Computed values

compound & symmetry & case & method & remark & directionally averaged hole effective mass (harmonic mean) [m_e] \\
\hline
Sr2Pb4I5Br7 & Pm & - & hybrid DFT (HSE06) & doubtful & 1.323 \\
aluminum oxychloride & #29 & 2D form, 1 monolayer & r²SCAN+rVV10 & doubtful & 1.460 \\
LaNiO$_{6}$I & #149 & - & DFT (PBEsol) & doubtful & 4.468 \\
YScGa$_{6}$Al$_{4}$N$_{12}$ & #5 & - & HLE17 & - & 2.286 \\
ScInSe2 & R-3m & - & TASK & - & 0.241 \\
SbAt$_{3}$ & #148 & 2D form, 1 monolayer & optB88-vdW & - & 1.124 \\
barium lead hafnium oxide (BaPbHf$_{2}$O$_{6}$) & #44 & - & DFT (r2SCAN) & doubtful & 1.142 \\
cesium actinium sulfide (CsAcS$_{2}$) & #160 & - & DFT (r2SCAN) & doubtful & 1.131 \\